CdBa$_2$B$_2$O$_6$, (100)-cut slab, thickness ~8 Å, Sr replacing the outermost Ba atoms | hybrid DFT (HSE06) | calculated band gap: 4.20 eV